Computed values

P-Ti3AlC, +1.2% biaxial strain parallel to (001) by WC (remark: without LO-TO splitting) => highest zone-center phonon frequency 724 cm⁻¹
hexagonal SrCdOSe (P63mc) by r²SCAN (remark: without LO-TO splitting) => highest zone-center phonon frequency 528 cm⁻¹
cubic Cr7Ge (Pm-3), +1% biaxial strain parallel to (001), zero out-of-plane strain by PET-OMat-S (machine-learned potential) (remark: without LO-TO splitting) => highest zone-center phonon frequency 303 cm⁻¹
Zn3S2Se (Imm2) by PET-MAD-S 1.6 (machine-learned potential) (remark: without LO-TO splitting) => highest zone-center phonon frequency 317 cm⁻¹
rhombohedral ordered RuGe0.25Si0.75 (R3), under an applied pressure of 2 GPa by GGA-PBEsol (remark: without LO-TO splitting) => highest zone-center phonon frequency 440 cm⁻¹
monoclinic WAlO4 (C2/m), +1% biaxial strain parallel to (001) by r²SCAN (remark: without LO-TO splitting) => highest zone-center phonon frequency 885 cm⁻¹
tetragonal TiTaCu (P4/nmm), under an applied pressure of 9 GPa by r²SCAN (remark: without LO-TO splitting) => highest zone-center phonon frequency 281 cm⁻¹
tetragonal V2Mn (I4/mmm), -1.5% biaxial strain parallel to (110), zero out-of-plane strain by r²SCAN (remark: without LO-TO splitting) => highest zone-center phonon frequency 384 cm⁻¹
monoclinic Na2Cu2ZrSe4 (C2/m) by GGA-PBEsol (remark: without LO-TO splitting) => highest zone-center phonon frequency 229 cm⁻¹
tetragonal Si5CGe4 (I-4m2), under an applied pressure of 12 GPa by GGA-PBEsol (remark: without LO-TO splitting) => highest zone-center phonon frequency 571 cm⁻¹
rhombohedral ordered Ga0.75Al0.25P0.75Sb0.25 (R3m), at the lattice parameters of Ga3AlAs3Sb by PET-OMat-S (machine-learned potential) (remark: without LO-TO splitting) => highest zone-center phonon frequency 345 cm⁻¹
rhombohedral CuF3 (R-3c), +2.4% biaxial strain parallel to (10-10), zero out-of-plane strain by r²SCAN (remark: without LO-TO splitting) => highest zone-center phonon frequency 573 cm⁻¹
Mg2C (Fm-3m), +2.25% biaxial strain in the (110) plane by r²SCAN+D4 (remark: without LO-TO splitting) => highest zone-center phonon frequency 422 cm⁻¹
InGaAl2O6 (R-3), -1% uniaxial strain along [0001] by GGA-PBEsol (remark: without LO-TO splitting) => highest zone-center phonon frequency 691 cm⁻¹
BaAs2B2O7 (R32) by PET-OMAD-S (machine-learned potential) (remark: without LO-TO splitting) => highest zone-center phonon frequency 1163 cm⁻¹
Ag2InGaO4 (P-3m1) by GGA-PBEsol (remark: without LO-TO splitting) => highest zone-center phonon frequency 660 cm⁻¹